{"formula": "Bi2SSeI2", "case": "Br_I (site 2 of 2) in a sheet, 1/12 substitution", "xc": "HSE06 hybrid DFT", "remark": "doubtful", "electron affinity [eV]": 4.40}
{"formula": "orthorhombic HfSn2GeO8", "sg": "Immm, #71", "case": "(010) surface, film 10.0 angstroms in thickness", "xc": "LAK", "electron affinity [eV]": 5.54}